First-principles data

compound & space group & system & method & remark & result \\
\hline
hexagonal lanthanum(III) oxide & - & complex of Al on the La site and Hf on the La site, charge -1 & r2SCAN meta-GGA & - & Bader charge of O (one atom 1.3 Å from the defect's centre) -1.51 e; Bader charge of O (one atom 1.4 Å from the defect's centre) -1.53 e; Bader charge of O (mean over 2 atoms 2.7 Å from the defect's centre) -1.37 e; Bader charge of O (mean over 2 atoms 2.9 Å from the defect's centre) -1.53 e; Bader charge of La (mean over 2 atoms 3.3 Å from the defect's centre) 2.00 e; Bader charge of La (mean over 2 atoms 3.4 Å from the defect's centre) 2.09 e \\
hydroxyl-covered monoclinic HfO$_2$(-111) with OH densities of 2.3 nm⁻² (terminal) and 2.3 nm⁻² (bridging) & - & surface O atom (bonded to 2 Hf; 0.7 Å below the adsorbate-free surface's top heavy atom) beside the adsorbed product of the step O-H* + O-MoO2Cl* → (O)2MoO2* + HCl (earlier: MoO2Cl2 binds at O-H and loses Cl as HCl), coverage 0.76 per nm² & r²SCAN on r²SCAN+rVV10 geometries & the product may have lower forms & Bader charge of O (ground state) -1.20 e; Bader charge of O (with the core hole, counting its charge) -0.72 e \\
TMS-silylated amorphous SiO$_2$ with 2.1 O-SiMe3 and 2.1 OH per nm² & - & surface O atom (bonded to H and Si, and to Mo of the adsorbate; donating an H bond to O; 3.0 Å below the adsorbate-free surface's top heavy atom) beside intact adsorbed MoF6, coverage 0.69 per nm² & r²SCAN on r²SCAN+rVV10 geometries & one small patch, and a learned potential made the glass; the surface is metastable, as it has a lower form; at best metastable, as a reacted form is lower & Bader charge of O (ground state) -1.44 e; Bader charge of O (with the core hole, counting its charge) -0.88 e \\
Ti$_3$AlC(001)/m-HfO$_2$(001)/Ti$_3$AlC(001) stack & - & O atom (bonded to 1 Al at 2.01 Å, 1 Ti at 2.03 Å and 2 Hf at 2.09 to 2.12 Å; 2.4 Å from the defect's centre; 1.5 Å into the monoclinic HfO2(001) from the electrode's outer plane) at interstitial H (1.8 Å into the monoclinic HfO2(001) from the electrode's outer plane) in a stack & r2SCAN meta-GGA & one small model of the interface; the stack's own moments are left out & Bader charge of O (ground state) -1.48 e; gain of electrons on the atom with a core hole (in the bands within about 1 eV of the Fermi level) 0.00 \\
HfZrO4 & Pc & Al on Hf's site next to Ta on Hf's site, polar orthorhombic phase, Hf and Zr in alternate (001) planes, charge 0 & r2SCAN meta-GGA & - & Bader charge of O (one atom 2.9 Å from the defect's centre) -1.30 e; Bader charge of O (one atom 3.0 Å from the defect's centre) -1.31 e; Bader charge of O (one atom 3.2 Å from the defect's centre) -1.41 e; Bader charge of O (one atom 3.3 Å from the defect's centre) -1.31 e; Bader charge of O (one atom 3.5 Å from the defect's centre) -1.31 e; Bader charge of O (one atom 3.7 Å from the defect's centre, the lower in value of 2 sorts there) -1.39 e \\
titanium carbosilicide (Ti$_3$SiC$_2$) & #194 & O bound to the Si vacancy, O next to 3 Ti & r2SCAN meta-GGA & - & Bader charge of O -1.22 e; Bader volume of O 12.4 Å³ \\
cubic Y2O3 & Ia-3 & Ge on Y's site next to Ge on Y's site, charge -2, on the Y site with 6 O at 2.25 to 2.33 Å and the Y site with 6 O at 2.28 Å & r2SCAN meta-GGA & - & Bader charge of O (one atom 1.7 Å from the defect's centre) -1.40 e; Bader charge of O (one atom 1.9 Å from the defect's centre) -1.40 e; Bader charge of O (one atom 2.7 Å from the defect's centre) -1.43 e; Bader charge of Y (one atom 2.8 Å from the defect's centre) 2.20 e; Bader charge of O (one atom 3.0 Å from the defect's centre) -1.43 e; Bader charge of Y (one atom 3.2 Å from the defect's centre) 2.21 e \\
amorphous InGaZnO4 with 6.9 OH per nm² & - & O atom (in F4HMoO; bonded to H and Mo, and to Ga of the surface) of the adsorbed product of the step O-MoF5* + H2O → O-MoF4(OH)* + HF (earlier: MoF6 binds at O-H and loses F as HF), coverage 0.86 per nm² & r²SCAN on r²SCAN+rVV10 geometries & one small patch, and a learned potential made the glass; the surface is metastable, as it has a lower form; the product may have lower forms & Bader charge of O (ground state) -1.19 e; Bader charge of O (with the core hole, counting its charge) -0.82 e; adsorbate's gain of Bader electrons with the core hole (which overstates the charge transfer) 0.29 \\
hydroxylated monoclinic ZrO2(001), with 7.5 bridging OH per nm² & - & O atom (in C2H3O2; bonded to C, and to Zr of the surface) of reacted acetic acid (split into C2H3O2 (on Zr) and H (on O)), coverage 0.93 per nm² & r²SCAN on r²SCAN+rVV10 geometries & other products may be lower & Bader charge of O (ground state) -1.28 e; Bader charge of O (with the core hole, counting its charge) -0.74 e; adsorbate's gain of Bader electrons with the core hole (which overstates the charge transfer) 0.19 \\
ZnO(0001) (wurtzite, hydroxylated, 5.6 bridging OH/nm²) & - & surface O atom (bonded to H and 2 Zn; donating an H bond to O; 0.2 Å above the adsorbate-free surface's top heavy atom; one of 2 alike) beside intact adsorbed N2H4, coverage 0.92 per nm² & r²SCAN on r²SCAN+rVV10 geometries & the slab has an unscreened polarization field; a bond of the surface opens & Bader charge of O (ground state) -1.30 e; Bader charge of O (with the core hole, counting its charge) -0.81 e; range of the initial-state O 1s shifts over the like atoms (highest less lowest) 0.31 eV \\
β-Si3N4(0001) with 6.0 NH2 and 6.0 NH per nm² & - & O atom (in C4H10O2Sb; bonded to C and Sb; one of 2 alike) of the adsorbed product of the step N-H* + Sb(OEt)3 → N-Sb(OEt)2* + EtOH, coverage 0.67 per nm² & r²SCAN on r²SCAN+rVV10 geometries & the product may have lower forms; less sure, as electrons probably drifted into a level that the hole pulls down & Bader charge of O (with the core hole, counting its charge) -0.71 e; adsorbate's gain of Bader electrons with the core hole (which overstates the charge transfer) 0.18 \\
Ge(100)-(2×1), with one OH and one H on each dimer, and every OH on the same side of the row & - & O atom (in C5H2F6O2; bonded to C, and to Ge of the surface; accepting an H bond from O) of reacted hexafluoroacetylacetone (enol) (turned into C5H3F6O3 (with OH from the slab, on Ge)), coverage 0.78 per nm² & r²SCAN on r²SCAN+rVV10 geometries & other products may be lower & Bader charge of O (ground state) -1.19 e; Bader charge of O (with the core hole, counting its charge) -0.73 e; adsorbate's gain of Bader electrons with the core hole (which overstates the charge transfer) 0.34 \\
clean InP(110) surface & - & O atom (bonded to O, and to P of the surface) of intact adsorbed O2, coverage 0.68 per nm² & r²SCAN on r²SCAN+rVV10 geometries & a bond of the surface opens & Bader charge of O (ground state) -0.83 e \\
0.25 ML O(hcp)/Ru(0001)-(2×2) & - & O atom (in a molecule with no bond to the surface; bonded to C and Si) of intact adsorbed SiMe3(OMe), coverage 0.99 per nm² & r²SCAN on r²SCAN+rVV10 geometries & - & Bader charge of O (ground state) -1.36 e; Bader charge of O (with the core hole, counting its charge) -0.81 e; adsorbate's gain of Bader electrons with the core hole (which overstates the charge transfer) 0.28 \\
hydroxylated α-Al$_2$O$_3$(0001) termination with 15.3 μ-OH/nm² & - & surface O atom (bonded to 2 Al, and to Ga of the adsorbate; accepting an H bond from O; 0.1 Å above the adsorbate-free surface's top heavy atom) beside the adsorbed product of the step O-H* + Ga2Cl6 → O-Ga2Cl5* + HCl, coverage 0.73 per nm² & r²SCAN on r²SCAN+rVV10 geometries & the product may have lower forms & Bader charge of O (ground state) -1.47 e; Bader charge of O (with the core hole, counting its charge) -0.86 e \\
bare Mo(110) & - & O atom (bonded to C and Hf, and to Mo of the surface; one of 3 alike) of intact adsorbed Hf(OEt)4, coverage 0.65 per nm² & r²SCAN on r²SCAN+rVV10 geometries & - & Bader charge of O (ground state) -1.22 e; Bader charge of O (with the core hole, counting its charge) -0.76 e; adsorbate's gain of Bader electrons with the core hole (which overstates the charge transfer) 0.55; range of the initial-state O 1s shifts over the like atoms (highest less lowest) 0.18 eV \\
bromellite (beryllium monoxide) & - & B on the Be site, charge -1, atom: O with 1 B at 1.53 Å and 3 Be at 1.62 to 1.81 Å, 1.5 Å from the defect & r2SCAN meta-GGA & - & Bader charge of O (ground state) -1.68 e; change in the Bader charge of O (from the perfect crystal) 0.04 e \\
rutile germanium oxide & - & Os on the Ge site, charge +2, atom: O with 2 Ge at 1.90 to 1.97 Å and 1 Os at 1.92 Å, 1.9 Å from the defect & r2SCAN meta-GGA & - & Bader charge of O (ground state) -1.08 e; change in the Bader charge of O (from the perfect crystal) 0.21 e \\
dicopper oxide (Cu$_2$O) & #224 & complex of Cl on the O site and an interstitial H atom, charge 0, atom: O with 4 Cu at 1.82 to 1.96 Å, 2.0 Å from the defect & r2SCAN meta-GGA & - & Bader charge of O (ground state) -1.09 e; change in the Bader charge of O (from the perfect crystal) 0.01 e \\
monoclinic HfO2(010) between TiN(001) electrodes & - & O atom (bonded to 1 Al at 1.84 Å and 2 Hf at 2.07 to 2.19 Å; bonded to the added Al; 2.2 Å into the monoclinic HfO2(010) from the electrode's outer plane) at Al on Ti's site (0.4 Å outside the electrode's outer plane) in a stack & r2SCAN meta-GGA & one small model of the interface; the stack has a lower, rebuilt form & Bader charge of O (ground state) -1.47 e; gain of electrons on the atom with a core hole (in the bands within about 1 eV of the Fermi level) 0.00 \\
metal-insulator-metal stack (monoclinic HfO$_2$(010), Mo(110) electrodes, O excess of 5.6 atoms/nm²) & - & O atom (bonded to 3 Hf at 2.06 to 2.17 Å and 1 Mg at 2.28 Å; bonded to the added Mg; 4.4 Å into the monoclinic HfO2(010) from the electrode's outer plane) at Mg on Hf's site (3.2 Å into the monoclinic HfO2(010) from the electrode's outer plane) in a stack & r2SCAN meta-GGA & one small model of the interface & Bader charge of O (ground state) -1.39 e; gain of electrons on the atom with a core hole (in the bands within about 1 eV of the Fermi level) 0.00 \\
tetragonal SrTiO3 & I4/mcm & Au on Ti's site, charge -1 & r2SCAN meta-GGA & - & Bader charge of O (mean over 4 atoms 2.0 Å from the defect's centre) -1.18 e; Bader charge of O (mean over 2 atoms 2.3 Å from the defect's centre) -1.20 e; Bader charge of Sr (mean over 8 atoms 3.4 Å from the defect's centre) 1.62 e; Bader charge of Ti (one atom 3.9 Å from the defect's centre) 2.28 e; Bader charge of Ti (mean over 2 atoms 4.0 Å from the defect's centre) 2.25 e \\
pristine palladium (111) substrate & - & O atom (in C5MoO5; bonded to C; O-C 1.14 Å) of reacted Mo(CO)6 (split into C5MoO5 (on Pd) and CO (on Pd)), coverage 0.95 per nm² & r²SCAN on r²SCAN+rVV10 geometries & other products may be lower & Bader charge of O (ground state) -1.10 e \\
rhombohedral lanthanum aluminum oxide & - & complex of Mg on the Al site and Si on the Al site, charge 0 & r2SCAN meta-GGA & - & Bader charge of O (one atom 3.7 Å from the defect's centre) -1.57 e; Bader charge of O (one atom 3.9 Å from the defect's centre) -1.51 e; Bader charge of La (one atom 4.6 Å from the defect's centre) 2.15 e \\